When GeIrPdSi [Cmmm] is calculated with optPBE-vdW, the formation energy is -0.20 eV per atom. When the Ti-W-Zn compound Ti5WZn2 [I4/mmm] is calculated with DFT (PBEsol), the formation energy is -0.11 eV per atom. We ran PET-OMat-S (machine-learned potential) on AsBr6Li2Na [R-3] and found that its formation energy is -1.23 eV per atom. When the Ca-Y-Cu-Au compound CaY2Cu2Au [I4mm] is calculated with DFT (PBEsol), the formation energy is -0.38 eV per atom. We ran DFT-LDA on the Ba-Al-Au-Ga compound BaAlAu2Ga [I-4m2] and found that its formation energy is -0.63 eV per atom. When Au5PSi [P4/mmm] is calculated with r2SCAN meta-GGA, the formation energy is 0.25 eV per atom. We ran optPBE-vdW on CoHO2 [Cmc2_1] and found that its formation energy is -1.18 eV per atom. When Mo2InC [R3m] is calculated with r2SCAN meta-GGA, the formation energy is -0.05 eV per atom. We ran RPA@r2SCAN on the Pt-Al-Sn compound PtAlSn [F-43m] and found that its formation energy is -0.71 eV per atom. We ran DFT-LDA on Mo2WTiSi4 [Pmm2] (remark: doubtful: it includes the strain energy of another functional's geometry) and found that its formation energy is -0.31 eV per atom. When the copper aluminum tin telluride CuAlSnTe4 [I-4] is calculated with MACE-MPA-0 (machine-learned potential), the formation energy is -0.28 eV per atom. We ran r2SCAN+rVV10 on Sr2Au3Ge [R-3m] and found that its formation energy is -0.58 eV per atom.